First-principles data

Formula & Symmetry & System & Functional & Remark & Result \\
\hline
orthorhombic InCu3Ga4O8 & Pmm2 & neutral oxygen vacancy (site 2 of 4), 32-atom supercell & DFT-PBEsol & - & maximum spin magnetic moment on a single atom 0.005 Bohr magnetons \\
cubic V2WFe & Fm-3m & manganese at the vanadium position, 1/16 substitution & rev-vdW-DF2 & doubtful: the result may owe much to the strain of another method's geometry & net spin magnetisation per cell 4.874 Bohr magnetons; maximum spin magnetic moment on a single atom 1.679 Bohr magnetons \\